{"formula": "B2 PtTi", "xc": "DFT (PBE)", "remark": "doubtful: the cell is unstable against strain in DFT", "elastic constant C11 [GPa]": 172.6, "elastic constant C12 [GPa]": 204.7}
{"formula": "Fe3NiP", "sg": "Pm-3m", "xc": "PET-OMat-S (machine-learned potential)", "elastic constant C11 [GPa]": 260.5, "elastic constant C12 [GPa]": 9.27, "elastic constant C44 [GPa]": -14.10}